DFT results

Crystal	Space group	Case	Method	Remark	Result
KLaSnF₆	No. 143	-	r2SCAN meta-GGA	-	lowest ω_opt(Γ) (< 0 if imaginary) 48.01 1/cm; one-third of the trace of the high-frequency dielectric tensor 2.747; n_avg (long-wavelength limit, mean over directions) 1.657; Δn (ne − no) 0.033
ZrRuCoSi2	I-4m2	-	WC	-	average DOS within approximately ±0.2 eV of the Fermi level 0.489 states/eV per atom
Sc₃InAl₂N₆	No. 164	-	vdW-DF2	-	CBM effective mass 0.55 mₑ
FeGa₂Si	No. 194	-3.6% (0001) biaxial strain	DFT (PBEsol)	-	average DOS within approximately ±0.2 eV of the Fermi level 0.423 states/eV per atom; strain energy per atom 42.23 meV atom⁻¹; half-trace of the in-plane stress tensor (compression negative) -15.28 GPa
BaAlIn₃	No. 107	lattice fixed to that of BaMgIn₃	r²SCAN+rVV10	-	average DOS within approximately ±0.2 eV of the Fermi level 0.290 states/eV per atom
PdSbAs	No. 31	+1.6% (001) biaxial strain	HSE06 hybrid DFT	without LO-TO splitting	highest Γ-point phonon frequency 230 1/cm
HfTa3Nb4	P4/mmm	-	PET-OMat-S (machine-learned potential)	-	K0 158 GPa
AgTlSe₂	No. 166	-	r2SCAN meta-GGA	without LO-TO splitting	highest Γ-point phonon frequency 116 1/cm
SrZrPd₂	No. 123	-1% (001) biaxial strain	MN12-SX	-	computed bandgap 0.0 eV
L12 VRh₃	-	+2.4% axial strain along [001] at fixed cross-section	PET-MAD-S 1.6 (machine-learned potential)	without LO-TO splitting	highest Γ-point phonon frequency 226 1/cm
MoP	No. 187	-1% (11-20) biaxial strain	PET-OMat-S (machine-learned potential)	-	strain energy per atom 4.086 meV atom⁻¹; half-trace of the in-plane stress tensor (compression negative) -4.667 GPa
VCoGe	No. 194	-	DFT-LDA	-	lowest ω_opt(Γ) (< 0 if imaginary) 92.58 1/cm